| Compound | Space group | Case | measured | Theory | Remark | Result |
|---|---|---|---|---|---|---|
| rhombohedral PbGa₂Br₆ | R3 | - | - | DD-PBE0 | - | calculated widest gap near the Fermi level 4.292 eV; calculated gap between filled and empty levels 4.292 eV |
| rhombohedral Al₇P₆Sb | R3 | neutral phosphorus-on-antimony antisite, 56-atom simulation cell | - | HSE06 hybrid DFT | - | calculated widest gap near the Fermi level 2.132 eV; calculated gap between filled and empty levels 2.132 eV |
| trigonal Ga₃InAs₃Sb | P3m1 | silicon on the gallium site (next to 1 As and 3 Sb), sublattice concentration 1/12 | - | HSE06 hybrid DFT | - | calculated widest gap near the Fermi level 0.370 eV; calculated gap between filled and empty levels 0.000 eV |
| monoclinic strontium orthogermanate | P2₁/m | - | - | r2SCAN meta-GGA | - | calculated widest gap near the Fermi level 4.326 eV; calculated gap between filled and empty levels 4.326 eV |
| SnAl4O7 | Pmn21 | S substituting for O (site 4 of 4), 1 in 28 | - | HSE06 hybrid DFT | - | calculated widest gap near the Fermi level 4.691 eV; calculated gap between filled and empty levels 4.691 eV |
| HfPt2S3Se3 | P3m1 | Br substituting for S (site 1 of 3), 1 in 12 | - | r2SCAN+D3(BJ) | doubtful | calculated widest gap near the Fermi level 0.252 eV |
| orthorhombic Y₂Se₂Te | Immm | antimony on the tellurium site, sublattice concentration 1/7 | - | revM11 | - | calculated widest gap near the Fermi level 6.069 eV; calculated gap between filled and empty levels 6.069 eV; net spin moment of the cell 1 μB; largest spin moment on one atom 0.494 μB |
| Sc3AlO6 | C2/m | - | - | HISS | - | calculated widest gap near the Fermi level 5.799 eV; calculated gap between filled and empty levels 5.799 eV |
| tetragonal In₂CdGeAs₄ | I4̄2m | tin on the germanium site, sublattice concentration 1/4 | - | HSE06 hybrid DFT | - | calculated widest gap near the Fermi level 0.349 eV; calculated gap between filled and empty levels 0.349 eV |
| triclinic Tl₂GeS₃ | P1̄ | bismuth on the germanium site, sublattice concentration 1/6 | undoped Tl2GeS3 (P-1): band gap = 2.3 eV | HSE06 hybrid DFT | - | calculated widest gap near the Fermi level 1.901 eV; calculated gap between filled and empty levels 0.000 eV |
| Fr2ScAgCl6 | I4/mmm | O substituting for Cl, 1 in 18 | - | r2SCAN0 | doubtful: the cell isn't fully relaxed | calculated widest gap near the Fermi level 3.485 eV; calculated gap between filled and empty levels 2.009 eV; net spin moment of the cell 1 μB; largest spin moment on one atom 0.466 μB |
| boron monoselenide | - | neutral boron vacancy defect in a sheet, 36-atom simulation cell | - | HSE06 hybrid DFT | - | calculated widest gap near the Fermi level 2.314 eV; calculated gap between filled and empty levels 0.000 eV |